Computed values

## TiW2Re [F-43m]
DFT (r2SCAN) results
mass per unit volume: 16.20 g/cm3
energy relative to the most stable decomposition products: 36 meV atom⁻¹
cohesive energy E_c: 7.28 eV atom⁻¹
DOS at the Fermi level: 0.43 per eV per atom

## Y2BiGaO5 [P-6m2]
DFT (r2SCAN) results
mass per unit volume: 6.58 g/cm3
energy relative to the most stable decomposition products: 83 meV atom⁻¹
cohesive energy E_c: 5.86 eV atom⁻¹
DOS at the Fermi level: 0.05 per eV per atom

## monoclinic Ni₅Mn₅Li₃Ge₅ [C2]
DFT (r2SCAN) results
mass per unit volume: 6.76 g/cm3
energy relative to the most stable decomposition products: 13 meV atom⁻¹
cohesive energy E_c: 3.87 eV atom⁻¹
DOS at the Fermi level: 0.33 per eV per atom

## Ga₂Ca₃Si₃O₁₂ garnet
DFT (r2SCAN) results
mass per unit volume: 4.14 g/cm3
energy relative to the most stable decomposition products: -17 meV atom⁻¹
cohesive energy E_c: 6.00 eV atom⁻¹